Calculated properties

SiGeC3 in Cm by GLLB-SC → mean electron effective mass 0.39 electron masses
Zr2Sn3Se10 in C2/m by rVV10 (remark: doubtful: the gap is so narrow that the bands may be inverted) → mean electron effective mass 0.89 electron masses